{"formula": "product complex (PC) for the ligand exchange SnH2(CH3)2(g) + AlH3(g) → SnH3(CH3)(g) + AlH2(CH3)(g)", "case": "singlet state", "xc": "ωB97X-D3(BJ)", "tin–carbon distance for the bond that the reaction cleaves [Å]": 4.04, "MBO of the Sn–C bond that breaks in the reaction": 0.00, "aluminum–hydrogen distance for the bond that the reaction cleaves [Å]": 1.90, "MBO of the Al–H bond that breaks in the reaction": 0.26, "d(Sn–H) for the bond formed by the reaction [Å]": 1.76, "tin-hydrogen bond order from Mayer analysis for the bond that the reaction forms": 0.68}
{"formula": "product complex (PC) for the ligand exchange SnH(CH3)3(g) + AlH3(g) → SnH2(CH3)2(g) + AlH2(CH3)(g)", "case": "singlet state", "xc": "ωB97X-D3(BJ)", "tin–carbon distance for the bond that the reaction cleaves [Å]": 4.33, "MBO of the Sn–C bond that breaks in the reaction": 0.00, "aluminum–hydrogen distance for the bond that the reaction cleaves [Å]": 1.87, "MBO of the Al–H bond that breaks in the reaction": 0.29, "d(Sn–H) for the bond formed by the reaction [Å]": 1.77, "tin-hydrogen bond order from Mayer analysis for the bond that the reaction forms": 0.65}